Within r2SCAN+rVV10, rhenium cluster (n = 4) on a bare GaAs(110) substrate (remark: this method missed its lab check; reactions weren't searched for, so a lower one may exist) is found to have an energy difference E(surface bonds broken) − E(lowest intact form) of -2.29 eV.

Within r2SCAN+rVV10, the Al_n cluster (n = 5) adsorbed on a 1T-phase SnS2 monolayer (remark: this method missed its lab check; reactions weren't searched for, so a lower one may exist) is found to have an energy difference E(surface bonds broken) − E(lowest intact form) of -6.96 eV.

Within DFT (PBEsol), a supported Nb_4 cluster on the θ-TaN(0001) surface with a complete NH layer in the next N positions (remark: an idealized termination; the same calculation in r2SCAN+rVV10 missed its lab check; reactions weren't searched for, so a lower one may exist) is found to have an energy difference E(surface bonds broken) − E(lowest intact form) of -6.72 eV.

Within r2SCAN+rVV10, a 2-atom Co cluster on TiN(111), with a full layer of O in the places of the next N, and H on one O in three (remark: an idealized termination; this method missed its lab check; reactions weren't searched for, so a lower one may exist) is found to have an energy difference E(surface bonds broken) − E(lowest intact form) of -1.95 eV.